Calculated properties

* 4H-SiC(0001) fully terminated by H on the top-layer Si atoms, one per atom, reaction Si-H* + SiH3(NiPr2) → Si-SiH3* + HNiPr2 (ligand exchange on a hydrogen-ended surface), cell area 0.98 nm²: transition-state theory on rev-vdW-DF2//r2SCAN+rVV10 (remark: not checked against measurements; a lower path may exist; on the hexagonally stacked one of this polytype's two terraces) log10(k/s⁻¹) from the adsorbed state at 100 °C -14.4, log10(k/s⁻¹) from the adsorbed state at 200 °C -8.8, log10(k/s⁻¹) from the adsorbed state at 300 °C -5.2, log10(k/s⁻¹) from the adsorbed state at 400 °C -2.7
* hydroxylated monoclinic HfO2(001) surface bearing 7.6 bridging OH per nm², reaction O-H* + O-SiH2(NEt2)* → (O)2SiH2* + HNEt2 (later ligand exchange; following O-H* + SiH2(NEt2)2 → O-SiH2(NEt2)* + HNEt2; the grafted Si is bonded to one O of the surface), cell area 1.06 nm²: transition-state theory on r2SCAN+rVV10 (remark: this method missed its lab check on barriers) log10 of the first-order rate constant for barrier crossing in 1/s at 100 °C 0.5, log10 of the first-order rate constant for barrier crossing in 1/s at 200 °C 3.0, log10 of the first-order rate constant for barrier crossing in 1/s at 300 °C 4.7, log10 of the first-order rate constant for barrier crossing in 1/s at 400 °C 5.9
* bare Nb(110), reaction N2H4 → NH2* + NH2* (dissociative adsorption), 1.23 nm² cell: transition-state theory on RPBE//r2SCAN+rVV10 (remark: r2SCAN+rVV10 missed its lab check on barriers) log10(k/s⁻¹) from the adsorbed state at 100 °C 7.8, log10(k/s⁻¹) from the adsorbed state at 200 °C 8.9, log10(k/s⁻¹) from the adsorbed state at 300 °C 9.6, log10(k/s⁻¹) from the adsorbed state at 400 °C 10.1
* Ta(110) surface, no adsorbates or surface termination groups, reaction SiH3(NiPr2) → SiH3* + NiPr2* (dissociative adsorption), 1.23 nm² supercell: transition-state theory on r2SCAN+rVV10 (remark: this method missed its lab check on barriers; a barrierless path may exist; a lower path may exist) log10(k/s⁻¹) from the adsorbed state at 100 °C 10.6, log10(k/s⁻¹) from the adsorbed state at 200 °C 11.1, log10(k/s⁻¹) from the adsorbed state at 300 °C 11.5, log10(k/s⁻¹) from the adsorbed state at 400 °C 11.7
* α-cristobalite SiO2(101) with 4.9 single Si-OH groups per nm², reaction O-Fe(C5H5)* + HCOOH → O-Fe(O2CH)* + CpH (co-reactant's ligand exchange; following O-H* + FeCp2 → O-Fe(C5H5)* + CpH; the grafted Fe is bonded to one O and one OH of the surface), 1.63 nm² supercell: transition-state theory on ωB97M-V//r2SCAN+rVV10 (remark: r2SCAN+rVV10 missed its lab check on barriers) log10(k/s⁻¹) from the adsorbed state at 300 °C 7.7, log10(k/s⁻¹) from the adsorbed state at 400 °C 8.5
* NH2/NH-terminated β-Si3N4(0001) (6.0 and 6.0 nm⁻², respectively), etch step (*N)2TiF2 + HF(g) + H2O(g) → (*N)TiF3 + *NH + H2O(g) (HF breaking the Ti-N back bond, with H2O as the proton's relay; once the site has reacted with 1 HF; Ti in place of the reacting Si atom; the site also has a dative bond to *NH2), 1.50 nm² supercell: transition-state theory on HSE06-D3(BJ)//r2SCAN+rVV10 (remark: r2SCAN+rVV10 missed its lab check on barriers) log10(k/s⁻¹) from the adsorbed state at 25 °C -2.7, log10(k/s⁻¹) from the adsorbed state at 250 °C 3.4, log10(k/s⁻¹) from the adsorbed state at 600 °C 6.6
* (NH2 + H)/AlN(10-10) at a coverage of one NH2 on each surface Al and one H on each surface N, reaction N-AlMeCl* + NH2 → N-AlMe(NH2)* + Cl (ligand's substitution by a radical; following N-H* + AlMe2Cl → N-AlMeCl* + CH4; the grafted Al is bonded to one N and one NH2 of the surface), cell area 0.93 nm²: transition-state theory on rev-vdW-DF2//r2SCAN+rVV10 (remark: not checked against measurements; the products lie above the transition state) log10(k/s⁻¹) from the adsorbed state at 300 °C 5.6, log10(k/s⁻¹) from the adsorbed state at 400 °C 6.2
* H-covered Ge(111) surface, apart from the reacting sites, reaction CH3* + H* → CH4(g) (recombinative desorption) at two neighbouring top atoms (Ge-CH3 and Sn-H), 1.25 nm² supercell: transition-state theory on HSE06-D3(BJ)//r2SCAN+rVV10 (remark: r2SCAN+rVV10 missed its lab check on barriers) log k (base 10, s⁻¹), 300 °C -7.5, log k (base 10, s⁻¹), 400 °C -4.4, log k (base 10, s⁻¹), 500 °C -2.1
* glassy HfF4, ligand transfer F* + TiCl4 → Cl* + TiFCl3, which hands Cl to a top Hf atom (originally bonded to 6 F), 1.39 nm² supercell: transition-state theory on ωB97M-V//r2SCAN+rVV10 (remark: r2SCAN+rVV10 missed its lab check on barriers; a higher saddle may lie on the way; a lower path may exist; one site of one small amorphous model; the products lie above the transition state) log10(k/s⁻¹) from the adsorbed state at 150 °C 10.9, log10(k/s⁻¹) from the adsorbed state at 250 °C 11.2, log10(k/s⁻¹) from the adsorbed state at 350 °C 11.3
* hydroxylated monoclinic ZrO2(001) surface bearing 7.5 bridging OH per nm², reaction O-AlMeCl* + H2O → O-AlCl(OH)* + CH4 (co-reactant's ligand exchange; following O-H* + AlMe2Cl → O-AlMeCl* + CH4; the grafted Al is bonded to two O and one OH of the surface), cell area 1.07 nm²: transition-state theory on RPBE//r2SCAN+rVV10 (remark: r2SCAN+rVV10 missed its lab check on barriers; a higher saddle may lie on the way; the barrier may be largely the molecule's release from another site) log10(k/s⁻¹) from the adsorbed state at 400 °C 7.2
* otherwise clean GaN(10-10), reaction In(CH3)2* + H* → InCH3* + CH4(g) (elimination from an adsorbed fragment; the group's CH3 leaves with the other site's H) at two bonded surface atoms (Ga-H and N-In(CH3)2), 1.32 nm² cell: transition-state theory on RPBE//r2SCAN+rVV10 (remark: not checked against measurements; the surface rearranged as it relaxed) log k (base 10, s⁻¹), 700 °C 2.9, log k (base 10, s⁻¹), 900 °C 4.7, log k (base 10, s⁻¹), 1100 °C 6.0
* LaF3(0001), ligand transfer F* + NbCl5 → Cl* + NbFCl4, which hands Cl to a top La atom (originally bonded to 9 F), 1.33 nm² supercell: transition-state theory on HSE06-D3(BJ)//r2SCAN+rVV10 (remark: r2SCAN+rVV10 missed its lab check on barriers; a higher saddle may lie on the way; a lower path may exist; the products lie above the transition state) log10(k/s⁻¹) from the adsorbed state at 150 °C 0.7, log10(k/s⁻¹) from the adsorbed state at 250 °C 2.8, log10(k/s⁻¹) from the adsorbed state at 350 °C 4.2
* hydroxylated α-Al2O3(0001), with 15.3 bridging OH per nm², reaction OH* + H2O2 → OOH* + H2O (surface group's replacement), cell area 1.37 nm²: transition-state theory on rev-vdW-DF2//r2SCAN+rVV10 (remark: not checked against measurements; a lower path may exist; the product isn't quite the equation's; the products lie above the transition state) log10(k/s⁻¹) from the adsorbed state at 100 °C -23.2, log10(k/s⁻¹) from the adsorbed state at 200 °C -15.4, log10(k/s⁻¹) from the adsorbed state at 300 °C -10.4, log10(k/s⁻¹) from the adsorbed state at 400 °C -6.9
* hydrogen-covered silicon (111) surface, reaction Ga(CH3)3(g) + H* → Ga(CH3)2* + CH4(g) (exchange with a surface group; the two bonds swap partners) at a surface Si atom, 1.15 nm² supercell: transition-state theory on ωB97M-V//r2SCAN+rVV10 with a CCSD(T) cluster correction (remark: not checked against measurements) log10(k/s⁻¹) from the adsorbed state at 800 °C 5.2, log10(k/s⁻¹) from the adsorbed state at 1000 °C 6.2
* a-Si2N2O slab carrying 1.7 NH2, 3.4 OH and 3.4 NH per nm² of surface, etch step (*NH)2(*O)Si(OH) + HF(g) + H2O(g) → (*NH)2SiF(OH) + *OH + H2O(g) (HF breaking the Si-O back bond, with H2O as the proton's relay), cleavage of the 1.66 Å bond of the Si initially coordinated by O at 1.62 and 1.66 Å and N at 1.70 and 1.73 Å, cell area 1.18 nm²: transition-state theory on HSE06-D3(BJ)//r2SCAN+rVV10 (remark: r2SCAN+rVV10 missed its lab check on barriers; a lower path may exist; its edge-sharing tetrahedra may be unusually reactive; one patch of a glass that a learned potential made; one site of one small amorphous model; the surface is metastable, as it has a lower form) log10(k/s⁻¹) for barrier crossing from the adsorbed state at 25 °C -30.0, log10(k/s⁻¹) for barrier crossing from the adsorbed state at 250 °C -12.2, log10(k/s⁻¹) for barrier crossing from the adsorbed state at 600 °C -2.7
* clean ZnO(10-10) surface (wurtzite, B4), reaction WF5* → WF4* + F* (further dissociation; following WF6 → WF5* + F*; the grafted W is bonded to one O of the surface), 1.34 nm² supercell: transition-state theory on ωB97M-V//r2SCAN+rVV10 (remark: not checked against measurements) log10 k (s⁻¹) for barrier crossing starting from an intermediate, 100 °C 6.4, log10 k (s⁻¹) for barrier crossing starting from an intermediate, 200 °C 7.9, log10 k (s⁻¹) for barrier crossing starting from an intermediate, 300 °C 8.9, log10 k (s⁻¹) for barrier crossing starting from an intermediate, 400 °C 9.6